We ran HSE06+SOC on the ZnO/Mg0.375Cd0.25Zn0.375O interface (substrate: ZnO(10−10)) (remark: this method failed a lab check: barrier for holes) and found that its valence band discontinuity ΔE_v (positive if higher in the first layer) is 0.357 eV. When Ba0.5Pb0.5SnO3/NaTaO3 on KTa0.75Nb0.25O3(001) is calculated with a dielectric-dependent hybrid+SOC, the valence band discontinuity ΔE_v (positive if higher in the first layer) is 0.297 eV, the calculated E_g(first layer) is 3.16 eV and the calculated E_g(second layer) is 4.06 eV. We ran HSE06+SOC on the Ge/ZnSe1−xTex (x = 0.0625) interface (substrate: GaAs(110)) and found that its valence band discontinuity ΔE_v (positive if higher in the first layer) is 1.39 eV, its calculated E_g(first layer) is 0.711 eV and its calculated E_g(second layer) is 2.19 eV. When the Si1−xGex (x = 0.90625)/ZnS0.6875Se0.125Te0.1875 interface (substrate: GaAs(110)) is calculated with HSE06+SOC, the valence band discontinuity ΔE_v (positive if higher in the first layer) is 1.38 eV, the calculated E_g(first layer) is 0.745 eV and the calculated E_g(second layer) is 2.18 eV. We ran a dielectric-dependent hybrid+SOC on the PbZrO3/LaScxY1−xO3 (x = 0.25) interface (substrate: BaSnO3(001)) and found that its valence band discontinuity ΔE_v (positive if higher in the first layer) is 0.780 eV, its calculated E_g(first layer) is 3.52 eV and its calculated E_g(second layer) is 6.69 eV. We ran a dielectric-dependent hybrid+SOC on the KTaO3/Ba0.5Pb0.5Sn0.25Ti0.75O3 interface (substrate: Ba0.5Pb0.5Zr0.5Ti0.5O3(001)) and found that its valence band discontinuity ΔE_v (positive if higher in the first layer) is -0.287 eV, its calculated E_g(first layer) is 3.61 eV and its calculated E_g(second layer) is 2.95 eV. We ran HSE06+SOC on the ZnO/Mg0.125Cd0.25Zn0.625O interface (substrate: ZnO(0001)) (remark: this method failed a lab check: barrier for holes) and found that its valence band discontinuity ΔE_v (positive if higher in the first layer) is -0.0254 eV. We ran a dielectric-dependent hybrid+SOC on the β-AlxIn1−xGaO3 (x = 0.75)/β-Ga2O3 interface (substrate: β-Al0.75In0.25GaO3(010)) (remark: this method failed a lab check: barrier for holes) and found that its valence band discontinuity ΔE_v (positive if higher in the first layer) is 0.0204 eV. When the β-(AlxGa1−x)2O3 (x = 0.625)/β-(AlxGa1−x)2O3 (x = 0.25) interface (substrate: β-Al1.5Ga0.5O3(−201)) is calculated with a dielectric-dependent hybrid+SOC (remark: this method failed a lab check: barrier for holes), the valence band discontinuity ΔE_v (positive if higher in the first layer) is -0.242 eV. When the InP/MgSe1−xTex (x = 0.0625) interface (substrate: InP(110)) is calculated with HSE06+SOC, the valence band discontinuity ΔE_v (positive if higher in the first layer) is 1.06 eV, the calculated E_g(first layer) is 1.38 eV and the calculated E_g(second layer) is 3.20 eV. When the Al0.5Ga0.5As0.4375Sb0.5625/AlAs1−xSbx (x = 0.25) interface (substrate: InP(001)) is calculated with HSE06+SOC, the valence band discontinuity ΔE_v (positive if higher in the first layer) is 0.454 eV and the calculated E_g(second layer) is 1.50 eV. When the CdTe/InAs1−xSbx (x = 0.875) interface (substrate: InSb(110)) is calculated with HSE06+SOC (remark: a layer has next to no gap), the valence band discontinuity ΔE_v (positive if higher in the first layer) is -0.695 eV, the calculated E_g(first layer) is 1.27 eV and the calculated E_g(second layer) is -0.127 eV. We ran HSE06+SOC on the AlAs1−xSbx (x = 0.5625)/AlAs1−xSbx (x = 0.25) interface (substrate: InP(001)) and found that its valence band discontinuity ΔE_v (positive if higher in the first layer) is 0.230 eV and its calculated E_g(second layer) is 1.50 eV. We ran a dielectric-dependent hybrid+SOC on β-Al0.5Ga1.5O3/β-Al0.75Ga1.25O3 on β-Al0.75Ga1.25O3(010) (remark: this method failed a lab check: barrier for holes) and found that its valence band discontinuity ΔE_v (positive if higher in the first layer) is 0.0505 eV. When the InP/Hg0.375Zn0.625S0.0625Se0.9375 interface (substrate: InP(110)) is calculated with HSE06+SOC, the valence band discontinuity ΔE_v (positive if higher in the first layer) is 0.126 eV, the calculated E_g(first layer) is 1.38 eV and the calculated E_g(second layer) is 1.09 eV. When GaAs0.5625P0.1875Sb0.25/Ge on Ge(110) is calculated with HSE06+SOC, the valence band discontinuity ΔE_v (positive if higher in the first layer) is -0.284 eV, the calculated E_g(first layer) is 1.12 eV and the calculated E_g(second layer) is 0.716 eV.